Simulation summary

* rock-salt GeSe in Fm-3m: r2SCAN net magnetic moment μ 0.00 μB/atom
* rhombohedral CsRb2Au3Bi2 in R-3m, No. 166: r2SCAN+rVV10 net magnetic moment μ 0.00 μB/atom
* CsLa2Br4Cl in P4/mbm: HSE06+D3 net magnetic moment μ 0.00 μB/atom
* monoclinic La2LuTiO6 in P21/c, No. 14: r2SCAN net magnetic moment μ 0.10 μB/atom
* monoclinic LiLa4RhSi4 in P21/m, No. 11: PBE net magnetic moment μ 0.06 μB/atom
* PtTe in R-3m: PBE net magnetic moment μ 0.00 μB/atom
* orthorhombic VFe2B2 in Pmmn, No. 59: PBE net magnetic moment μ 0.92 μB/atom
* CuHgPS4 in Pc: r2SCAN+rVV10 net magnetic moment μ 0.00 μB/atom
* K2NaCuCl6 in P21/c: r2SCAN+rVV10 net magnetic moment μ 0.00 μB/atom
* cubic ScF3 in Pm-3m, No. 221: r2SCAN net magnetic moment μ 0.00 μB/atom
* rhombohedral Li2Ce2Bi3 in R-3m, No. 166: PBE net magnetic moment μ 0.00 μB/atom
* Li7PH4 in I4/mmm: r2SCAN net magnetic moment μ 0.00 μB/atom
* CsMn2AsS in I4mm: PBE net magnetic moment μ 0.00 μB/atom
* cubic RbAgCrF6 in F-43m, No. 216: r2SCAN+U net magnetic moment μ 0.22 μB/atom
* orthorhombic MnFeO3(OH) in Pmn21, No. 31: r2SCAN+U net magnetic moment μ 0.00 μB/atom
* TiCoH6 in F-43m: r2SCAN net magnetic moment μ 0.00 μB/atom